First-principles data

According to r2SCAN+rVV10, the band of the rock of SiH3 bonded to Ge (2 modes per cell) at the reacting site after the step SiH3Cl(g) → SiH3* + Cl* (at the two atoms of one dimer (bare Ge and bare Ge)) on (001) face of silicon (2×1 structure, rest of the surface covered with H) (simulation cell of 2.4 nm²) (remark: the product may have lower forms) has an intensity-weighted centroid of the harmonic frequencies of 516 cm^-1 and a harmonic wavenumber after deuteration (H → D) of 384 cm^-1.

According to r2SCAN-D4//ωB97X-D3(BJ), SnH(NH<sub>2</sub>)<sub>2</sub>(g) dissociating to SnH(NH<sub>2</sub>)(g) and NH<sub>2</sub>(g) (remark: not checked against measurements) has a bond dissociation energy D_0 of 1.61 eV.

At the transition-state theory on rev-vdW-DF2//r2SCAN+rVV10 level, the reaction [C2H3O2]* + Ru(tmm)(CO)3 → [C2H3O2]Ru(tmm)(CO)2* + CO (Ru(tmm)(CO)3 = tricarbonyl(trimethylenemethane)ruthenium) at a full inhibitor layer of acetic acid (bound by AcOH → C2H3O2* + ½ H2; 5.6 per nm²), less one molecule per cell, on clean TiN(100) (lateral cell area 1.78 nm², under 10 Pa of gas) (remark: not checked against measurements; an upper limit; from a constrained structure, not a true saddle; other bonds change too; the final products' energy is unknown; the true top may be higher; with estimated vibrations) shows a log10(r<sub>net</sub> / s⁻¹) per site at 150 °C, competing reactions neglected of -16.0, a log10(r<sub>net</sub> / s⁻¹) per site at 250 °C, competing reactions neglected of -13.0 and a log10(r<sub>net</sub> / s⁻¹) per site at 350 °C, competing reactions neglected of -11.0.

According to DFT (PBEsol), the Ruddlesden-Popper phase Sr<sub>5</sub>Ti<sub>4</sub>O<sub>13</sub> ((001) film clamped to the lattice of SrVO3, space group Ccce) (remark: not checked against measurements) has a lowest non-acoustic phonon frequency at the gamma point (44-atom cell, LO-TO splitting omitted) of 63 cm^-1 and a Gamma-point frequency of the top optical branch (44-atom cell, nonanalytic term omitted) of 854 cm^-1.

At the optB88-vdW//rev-vdW-DF2 level, the reaction CH3C(C)CH2* → CH3C(C)CH* + H* on Al-terminated RuAl(100) (remark: the same calculation in rev-vdW-DF2 missed its lab check) shows a transition-state energy relative to the adsorbed reactant of 1.35 eV.

According to ωB97M-V//ωB97X-D3(BJ), gaseous Ru(tBu-dad) (name: (1,4-di-tert-butyl-1,4-diazabutadiene)ruthenium) (remark: not checked against measurements; a ground state's spin is unsure; spin-contaminated) has an ionisation energy (vertical) of 5.44 eV.

At the r2SCAN+rVV10 level, a free-standing (11-20) film of 8 cation layers cut from α (corundum, R-3c) Al2O3 (indexed on a 4.8 × 4.8 × 13.0 Å cell, bare) (remark: not checked against measurements; the k-mesh can miss a band edge) shows a mean electron affinity χ of the two faces, referenced to the bulk conduction band minimum of 1.63 eV.

At the transition-state theory with Eckart tunneling on ωB97M-V//ωB97X-D3(BJ) level, the reaction WCl<sub>5</sub>(g) + SiH<sub>3</sub>N(CH<sub>3</sub>)<sub>2</sub>(g) → W(N(CH<sub>3</sub>)<sub>2</sub>)Cl<sub>4</sub>(g) + SiH<sub>3</sub>Cl(g) (ligand exchange) (remark: not checked against measurements; overstated, as the saddle lies below the reactants; strong spin-orbit coupling is left out) shows a log₁₀ reaction probability per collision (100 °C, high-pressure limit) of -6.7, a log₁₀ reaction probability per collision (200 °C, high-pressure limit) of -6.8, a log₁₀ reaction probability per collision (300 °C, high-pressure limit) of -6.8 and a log₁₀ reaction probability per collision (400 °C, high-pressure limit) of -6.7.